Formula, Symmetry, Functional, Remark, Formation energy [eV atom⁻¹], experiment
ferroelectric LiNbO3, R3c, rSCAN, doubtful: it includes the strain energy of another functional's geometry, -2.87, "formation enthalpy -1365.2 kJ/mol (hexagonal, 298 K)"